Calculations on the (02-21) surface of SnGe (R-3m) with r2SCAN meta-GGA yield a surface energy of 0.86 J/m2.
Calculations on Na2PtIn (F-43m) with r2SCAN meta-GGA yield a shear modulus of 17 GPa and a Young's modulus of 45 GPa.
Calculations on O2 Sc1 Y1 (#166) with r2SCAN meta-GGA yield a bulk modulus of 123 GPa.
Calculations on Ge1 Mn1 O6 Sc2 (#146) (temperature: 300) with r2SCAN+U yield a share of the heat-carrying phonons' scattering that is by four-phonon collisions at 300 K by the Boltzmann equation in r2SCAN+U of 4.5 % and a free path beyond which half of the heat is carried at 300 K by the Boltzmann equation in r2SCAN+U of 57.3 nm.
With Boltzmann equation in PET-OMat, on a structure that the potential relaxed and DFT didn't, we obtain for Co1 K10 Ni4 O10 (#87) (temperature: 300) a mean lattice thermal conductivity at 300 K by the Boltzmann equation in a learned potential of 1.82 W/(m K), a lattice thermal conductivity in its best direction at 300 K by the Boltzmann equation in a learned potential of 2.35 W/(m K), a lattice thermal conductivity in its worst direction at 300 K by the Boltzmann equation in a learned potential of 1.55 W/(m K), a ratio of the best direction's lattice thermal conductivity to the worst's at 300 K by the Boltzmann equation in a learned potential of 1.51, a mean lattice thermal conductivity with one isotope of each element at 300 K by the Boltzmann equation in a learned potential of 1.82 W/(m K) and a mean width of the phonons, as a share of their frequency, at 300 K by the Boltzmann equation in a learned potential of 6.32 %.
With the Bethe-Salpeter equation (on r2SCAN's bands), we obtain for NaSi2N3 (Cmc21) (gap: G0W0) a binding energy of the lowest singlet exciton by the Bethe-Salpeter equation of 0.363 eV, a separation of the lowest singlet from the first that isn't dark of 0.000 meV and a height of the lowest singlet exciton above the lowest triplet of 63.7 meV.
With AMSET without the carriers' screening of phonons (r2SCAN's bands fitted to HSE06's, with spin-orbit coupling), we obtain for Ba1 S6 Sn5 (#31) (temperature: 600, bands: hse06, carriers: holes, doping: 19) a Seebeck coefficient with 10¹⁹ holes per cm³ at 600 K by AMSET of 477 μV/K, a peak power factor with holes at 600 K by AMSET of 3.7 μW/(cm K²), a peak power factor with holes at 600 K by AMSET along the best axis of 5.9 μW/(cm K²), a ratio of the best axis's peak power factor with holes at 600 K by AMSET to the worst axis's at that doping of 3.0 and a peak figure of merit with holes at 600 K for an assumed lattice of 0.21.
Calculations on Cs2SnSbF (R3m) with HSE06 hybrid DFT yield a computed least direct gap of 1.36 eV.
Calculations on Ge1 Ni3 O6 (#146) with r2SCAN+U yield a bulk modulus of 214 GPa.
With DFT (PBEsol), we obtain for the Li1 Ti1 Zn2 (331) surface (#225) a work function of 3.87 eV.
With r2SCAN meta-GGA, we obtain for Mg7 Mn3 O13 V3 (#146) a volume of 9.8 Å³/atom.
Calculations on Ca2 Lu1 N4 Ta1 (#13) with Meep, on r2SCAN with the gap of HSE06 yield a wire-grid extinction ratio at 193 nm of 35.5 dB and a wire-grid transmittance at 193 nm of 26 %.
Calculations on Cu6BeGe2 (P-62m) with a learned potential, on a structure that the potential relaxed and DFT didn't yield a volume by a learned potential, on a structure that it relaxed and DFT didn't of 12.17 Å³ per atom, a formation energy by a learned potential, on a structure that it relaxed and DFT didn't of 0.039 eV per atom and an energy above rivals by a learned potential, on a structure that it relaxed and DFT didn't of 89 meV per atom.
Calculations on Be1 O6 Si1 W1 (#149) with r2SCAN meta-GGA yield a net moment of 0.00 μB/atom.
Calculations on ordered BeSe0.5S0.5 (#156) (temperature: 300) with Boltzmann equation in the hybrid HSE06 yield a mean lattice thermal conductivity at 300 K by the Boltzmann equation in HSE06 of 75.10 W/(m K), a lattice thermal conductivity in HSE06 at 300 K in the worst direction of 56.0 W/(m K), a ratio of the best direction's lattice thermal conductivity to the worst's at 300 K by the Boltzmann equation in HSE06 of 1.52, a mean width of the phonons, as a share of their frequency, at 300 K by the Boltzmann equation in HSE06 of 0.30 % and a share of the lattice thermal conductivity that is tunnelling between modes at 300 K by the Boltzmann equation in HSE06 of 0.04 %.
Calculations on Bi1 Se2 Y1 (#166) with r2SCAN+rVV10 yield a spin polarisation of the current, negative for the minority spin of 0.00 %, a root-mean-square Fermi velocity of 9.30 10⁵ m/s, a lowest plasma frequency of any direction of 0.52 eV, a resistivity times mean free path of 35.3 10⁻¹⁶ Ω m², a resistivity times mean free path, along the best axis of 23.7 10⁻¹⁶ Ω m² and a plasma frequency along a of 4.40 eV.